Computed values

We ran r²SCAN+rVV10 on NaVBr$_{3}$ (R32, No. 155) and found that its maximum local moment m$_{max}$ is 2.57 μB, its magnetic polarization J is 0.00 T and its min(E$_{non}$-FM) − E$_{FM}$ is -60 meV per magnetic atom.

In experiments on LaCuOSe (P4/nmm), the band gap is 2.82 eV (tetragonal, direct). We ran HSE on LaCuOSe (P4/nmm) and found that its calculated band gap is 2.68 eV.